Calculated properties

1. TaMoN2 (Pmn21): HSE12s+SOC calculated energy gap 0.00 eV
2. TaRhAgCu (F-43m), on the lattice of TaRhCoCu: PBEsol calculated energy gap 0.00 eV
3. K2TlCl3 (Immm), +0.5% biaxial strain in the (100) plane: HSE06 calculated energy gap 4.91 eV
4. orthorhombic ordered Sr<sub>0.5</sub>Ca<sub>0.5</sub>Cd (Amm2, orthorhombic): HSE06 calculated energy gap 0.00 eV
5. monoclinic GaSbSe (Pm, monoclinic): HSE06+D3(BJ) calculated energy gap 1.38 eV
6. rhombohedral PtV<sub>3</sub>Hf<sub>2</sub> (R-3m, rhombohedral), [0001] axis strained by +1.5%, remaining dimensions unchanged: r²SCAN+D3(BJ) calculated energy gap 0.00 eV
7. cubic Ag<sub>4</sub>PdYb (F-43m, cubic), in the YbPdCu<sub>4</sub> lattice: HSE06 calculated energy gap 0.00 eV
8. tetragonal Bi<sub>2</sub>Ca<sub>2</sub>Sr<sub>2</sub>S (I4/mmm, tetragonal): MN12-SX calculated energy gap 1.57 eV